Calculations on InGaZnO4 (R3m) with Mn on 11.1% of the In sites (1.4×10²¹ cm⁻³) (crystal with Ga and Zn in separate layers, periodic array of neutral dopants, at the undoped r2SCAN lattice, no spin-orbit coupling) with TASK on r2SCAN geometries (remark: not checked against measurements) yield an average minority-spin Mn d-level energy in the conduction band above the valence-band edge of 4.99 eV, a minority-spin Mn d conduction-band level bottom above the VBM of 4.38 eV, a top of the minority-spin Mn d level in the conduction band above the valence band edge of 6.05 eV, an occupancy of the minority-spin Mn d resonance in the conduction band of 0.0 % and a share on Mn of the minority-spin Mn d level in the conduction band of 73 %.